Formula  Space group  Case  Theory  Remark  Mean electron mass [m_e]
Br1 Rh1 Te1  P3m1, #156  -  vdW-DF2  -  0.87
Pb2MgSbAs  Cmc21  -  r²SCAN  doubtful  0.19
Au1 Ge1 In1 S2 Se2  C2, #5  under uniaxial strain of +1.6% in the [100] direction  DFT-LDA  -  0.12
Al8C2S7O  Cm  +0.75% biaxial strain in the (010) plane  GGA-PBEsol  -  0.32